DFT results

| Crystal | Symmetry | System | Method | Remark | Result |
|---|---|---|---|---|---|
| intermetallic MoMn<sub>2</sub>Al | No. 225 | (001) in-plane biaxial strain of -4.5%, no out-of-plane cell relaxation | DFT (r2SCAN) | doubtful | density of states within about 0.2 eV of the Fermi level 0.494 states/eV per atom; mean Fermi velocity 3.235 10⁵ m/s; spin polarisation near the Fermi level 15.93 %; largest spin moment on one atom 3.160 μB; energy relative to the unstrained cell 56.83 meV/atom; mean in-plane stress, positive in tension -15.17 GPa |
| intermetallic La<sub>3</sub>ZnCd | No. 63 | - | HISS | - | calculated band gap 0.00 eV |